Calculated properties

Calculations on an O atom (neighbours Ga at 1.84 Å (which has 3 O), In at 2.12 Å (5 O), In at 2.13 Å (6 O); 2.94 Å from the defect) at an O vacancy (charge 0; the missing O was bonded to 2 Ga and 1 Zn; nearest metals Zn at 1.3 Å, Ga at 1.6 Å, Ga at 1.7 Å, Ga at 3.5 Å and In at 3.8 Å) in amorphous InGaZnO4 of low density (4.75 g/cm³) (1 eV broadening, energy scale calibrated to ZnO's measured peak) with LAK with a full core hole on r2SCAN geometries (remark: such values missed their lab check; a learned potential made the glass) yield an E_onset (O K-edge, σ = 0.25 Mb) of 531.63 eV, a center of gravity of the O K-edge absorption from 528 to 548 eV of 538.36 eV, an O K-edge XAS peak position (1st of 3 peaks) of 533.9 eV, a position of the 2nd of 3 oxygen K-edge absorption peaks of 536.2 eV and an O K-edge XAS peak energy E_peak (3rd of 3) of 538.3 eV.
Calculations on an O atom (of a hydroxyl; neighbours Zn at 2.04 Å (which has 5 O), Zn at 2.10 Å (4 O), In at 2.32 Å (6 O); H at 0.970 Å; 0.97 Å from the defect) at interstitial H (charge +1; as a hydroxyl; nearest metals Zn at 2.4 Å, Zn at 2.4 Å, Zn at 2.4 Å, In at 2.5 Å and In at 2.7 Å) in non-crystalline In-Zn oxide of metal composition In:Zn = 1:3 (1 eV broadening, energy scale calibrated to ZnO's measured peak) with r2SCAN with a full core hole (remark: such values missed their lab check; a learned potential made the glass) yield an E_onset (O K-edge, σ = 0.25 Mb) of 533.46 eV, a center of gravity of the O K-edge absorption from 528 to 548 eV of 539.25 eV and an E_peak of the O K-edge absorption (single peak) of 536.0 eV.